DFT (r2SCAN) gives a neutral silicon vacancy defect (v_Si) in triclinic Y₆Si₂SbTe₃ [P-1] (simulation box of 36 atoms) an average displacement of first-nearest-neighbor atoms away from the defect site of 0.127 Å and a largest host-atom relaxation distance of 0.180 Å. r2SCAN+SOC predicts that an arsenic-on-phosphorus substitution (As_P) in a sheet of AgP₂F₁₂ (1 out of 6) has an electron work function of 9.8 eV.